| compound | case | method | remark | energy to desorb the etch product [eV] |
|---|---|---|---|---|
| β-ZrF4 (-111) surface | reaction Zr(NH3)* + 4 F* → Zr vacancy + ZrF4(NH3)(g) at a top Zr atom (originally bonded to 6 F), 1.80 nm² cell | r2SCAN+rVV10 | not checked against measurements; a state may be metastable | 2.95 |
| AlF3 (amorphous) | reaction AlCl3* → Al vacancy + AlCl3(g) at a top Al atom (originally bonded to 5 F), 1.39 nm² cell | RPBE//r2SCAN+rVV10 | not checked against measurements; a state may be metastable; one site of one small amorphous model | 1.24 |
| fluorinated α-Al2O3(0001) with 10.2 F/nm² | reaction Al(NH3)2* + 3 F* → Al vacancy + AlF3(NH3)2(g) at a top Al atom (originally bonded to 3 F and 3 O), in a rebuilt form of the surface, 1.37 nm² cell | RPBE//r2SCAN+rVV10 | not checked against measurements; a state may be metastable; the starting site has a lower form; the surface has many rebuilt forms, and lower ones may exist | 2.78 |
| HfF4 (amorphous) | reaction Hf(NMe2)2* + 2 F* → Hf vacancy + HfF2(NMe2)2(g) at a top Hf atom (originally bonded to 6 F), 1.39 nm² cell | ωB97M-V//r2SCAN+rVV10 | not checked against measurements; one site of one small amorphous model | 3.38 |
| fluorinated monoclinic ZrO2(-111), with 18.0 F per nm² | reaction Zr(C2H5)3* + F* → Zr vacancy + ZrF(C2H5)3(g) at a top Zr atom (originally bonded to already come out onto the surface, 6.4 Å from its site, and has 6 F), in a rebuilt form of the surface, 1.33 nm² cell | rev-vdW-DF2//r2SCAN+rVV10 | not checked against measurements; includes a rearrangement of the surface; the surface has many rebuilt forms, and lower ones may exist; the surface is metastable, as it has a lower form | 1.80 |
| F-covered amorphous HfO2 (6.7 F atoms/nm²) | reaction Hf(hfac)3* + F* → Hf vacancy + HfF(hfac)3(g) at a top Hf atom (originally bonded to 5 F and 1 O), 1.19 nm² cell | HSE06-D3(BJ)//r2SCAN+rVV10 | not checked against measurements; a state may be metastable; crowded by its periodic images; one patch of a glass that a learned potential made; the surface is metastable, as it has a lower form | 4.09 |
| InF3(01-12) surface | reaction InCl* + 2 F* → In vacancy + InF2Cl(g) at a top In atom (originally bonded to 6 F), 1.17 nm² cell | ωB97M-V//r2SCAN+rVV10 | not checked against measurements | 4.55 |
| SnF4(001) surface | reaction Sn(acac)* + 3 F* → Sn vacancy + SnF3(acac)(g) at a top Sn atom (originally bonded to 6 F), 1.65 nm² cell | rev-vdW-DF2//r2SCAN+rVV10 | not checked against measurements | 3.45 |
| HfF4(100) surface | reaction Hf(OCH3)3* + F* → Hf vacancy + HfF(OCH3)3(g) at a top Hf atom (originally bonded to 6 F), 1.52 nm² cell | rev-vdW-DF2//r2SCAN+rVV10 | not checked against measurements; a state may be metastable | 3.34 |
| MgCl2(10-14) | reaction Mg(NH3)2* + 2 Cl* → Mg vacancy + MgCl2(NH3)2(g) at a top Mg atom (originally bonded to 5 Cl), 1.56 nm² cell | RPBE//r2SCAN+rVV10 | not checked against measurements; a state may be metastable | 1.09 |
| δ-ZnCl2(100) | reaction Zn(HCOO)* + Cl* → Zn vacancy + ZnCl(HCOO)(g) at a top Zn atom (originally bonded to 4 Cl), 1.82 nm² cell | HSE06-D3(BJ)//r2SCAN+rVV10 | not checked against measurements | 2.86 |
| bare wurtzite ZnO(10-10) | reaction ZnCl2(PMe3)* + 2 H* (on O) → Zn vacancy holding 2 H + ZnCl2(PMe3)(g) at a top Zn atom (originally bonded to 3 O), 1.34 nm² cell | HSE06-D3(BJ)//r2SCAN+rVV10 | not checked against measurements; a state may be metastable | 3.47 |
| NiCl2(10-14) | reaction Ni(NH2)* + Cl* → Ni vacancy + NiCl(NH2)(g) at a top Ni atom (originally bonded to 5 Cl), 1.44 nm² cell | rev-vdW-DF2//r2SCAN+rVV10 | not checked against measurements; its electronic state is in doubt | 2.96 |
| GaF3(01-12) with one added GaF3 unit | reaction Ga(CH3)* + 2 F* → GaF2(CH3)(g) at the added Ga atom (originally bonded to 6 F), 2.01 nm² cell | rev-vdW-DF2//r2SCAN+rVV10 | not checked against measurements | 2.26 |
| fluorinated β-Ga2O3(010), with 11.6 F per nm² | reaction Ga(OH)3* → Ga vacancy + Ga(OH)3(g) at a top Ga atom (originally bonded to 3 F and 2 O), 1.37 nm² cell | ωB97M-V//r2SCAN+rVV10 | not checked against measurements; a state may be metastable; the surface is metastable, as it has a lower form | 5.59 |
| LaCl3(10-10) surface | reaction La(hfac)* + 2 Cl* → La vacancy + LaCl2(hfac)(g) at a top La atom (originally bonded to 8 Cl), 1.96 nm² cell | RPBE//r2SCAN+rVV10 | not checked against measurements | 1.44 |